Simulation summary

PBEsol run on cubic NiSi2 [No. 225], randomly distributed substitutional Ni on Si sites, 5.8 per 100 lattice sites, or 9% of the Si sites finished: minimum Ni–Ni nearest-neighbor distance = 2.34 Å, minimum interatomic distance r_min for Ni-Si pairs = 2.20 Å, minimum Si–Si nearest-neighbor distance = 2.54 Å
PBEsol run on orthorhombic NiSi [No. 62], disorder due to antisite defects, long-range order parameter 0.90, where 1 is ordered and 0 random finished: minimum Ni–Ni nearest-neighbor distance = 2.34 Å, minimum interatomic distance r_min for Ni-Si pairs = 2.19 Å, minimum Si–Si nearest-neighbor distance = 2.36 Å